CaMgSn2O6 (R3), (11-20) surface, against: InP by HSE06, with the vacuum from r2SCAN+rVV10 → ionisation energy calculated with HSE06 8.36 eV, depth of the HSE06 conduction band minimum below the vacuum level 4.32 eV
ThTa2O4N2 (C2/m), (20-1) surface by HSE06, with the vacuum from r2SCAN+rVV10 → ionisation energy calculated with HSE06 7.00 eV, electron affinity χ of the lowest-energy surface calculated with HSE06 3.39 eV
NaGe2AsCl14 (P-31c), (0001) surface by HSE06, with the vacuum from r2SCAN+rVV10 → ionisation energy calculated with HSE06 8.61 eV, electron affinity χ of the lowest-energy surface calculated with HSE06 5.72 eV
KLiBi2O6 (P-31m), (0001) surface by HSE06, with the vacuum from r2SCAN+rVV10 → ionisation energy calculated with HSE06 5.76 eV, electron affinity χ of the lowest-energy surface calculated with HSE06 2.51 eV